Simulation summary

compound, symmetry, functional, result
Ga1 Ni4 Y1, #65, DFT (PBEsol), Debye temperature from elastic wave velocities 420.9 K
Cl6 Cs1 Ge1 K1, #216, r2SCAN meta-GGA, "relative permittivity εr (electronic contribution, averaged over directions) 2.783; zero-frequency electronic refractive index (directional average) 1.668; birefringence Δn (ne − no) 0.000"